Within PBE+SOC, CdHgSeTe in P3m1 (-2% biaxial strain parallel to (0001)) is found to have a V/N of 32.4 Å^3/atom.